Simulation summary

Task: estimate the r2SCAN+rVV10 result for a Pd-on-Cd substitution in wurtzite CdSe.
Answer: Bader charge on Pd for defect charge state q = 0 0.32 e and Bader charge on Pd for defect charge state q = -1 0.17 e

Task: estimate the hybrid DFT (HSE06) result for a C dangling bond (backed by three Si, a C adatom over a second-layer C) with added H near the interface of nitrided SiO2 on the polar faces of 4H-SiC (depth 0.4 Å in the nitrided amorphous SiO$_2$ from interface 1 with the Si-face (0001) 4H-SiC) (remark: one site in one model; a lower structure may be missing; this method missed its lab check).
Answer: passivation energy (negative if exothermic) relative to molecular H$_2$, for E$_F$ at the 4H-SiC mid-gap -1.40 eV